crystal & system & functional & remark & ¹¹⁵In C_Q [MHz] & electric-field-gradient (EFG) asymmetry η \\
\hline
low-density a-InGaZnO4 (ρ = 4.75 g/cm³) & In atom (with a share of the trapped electrons; neighbours O at 2.15, 2.17, 2.19 and 2.58 Å; nearest metal Ga at 2.65 Å; 1.97 Å from the defect) at an O vacancy holding one H (charge -1; as H on metal; the missing O was bonded to 2 In and 1 Ga; nearest metals Ga at 1.9 Å, In at 2.0 Å, In at 2.2 Å, Zn at 3.3 Å and Zn at 3.4 Å) & HSE06 on r2SCAN geometries & such values missed their lab check, which had only other elements; a learned potential made the glass; the structure isn't a minimum in HSE06; metals trap two of the electrons, and in HSE06 such forms are almost never as stable as charge +1; the sign means little, as η is near 1 & -259 & 0.93 \\